{"compound": "2D heterostructure WTeS/WSe₂", "method": "HSE06 with r2SCAN's spin-orbit shift", "theoretical band gap of the bottom layer [eV]": 1.72, "theoretical band gap of the top layer [eV]": 1.65}
{"compound": "Tl₂Ge₂O₇", "space_group": "Imma, no. 74", "system": "(011) face", "method": "r²SCAN", "remark": "may be polar", "surface energy γ [J/m2]": 1.02}
{"compound": "Rh/ZnSe(110) Schottky contact", "method": "r²SCAN", "interface energy per unit area [J/m2]": 1.27}
{"compound": "LaOF(101) grown on hexagonal CdS(10-10)", "method": "r2SCAN+rVV10", "work of separation [J/m2]": 0.923, "shortest interatomic distance across the interface [Å]": 2.23, "dipole-induced potential shift at the interface [eV]": -1.23}